CrGaV2O8 (space group C2/m) was studied in GGA-PBEsol, where its elastic Debye temperature equals 547.5 K.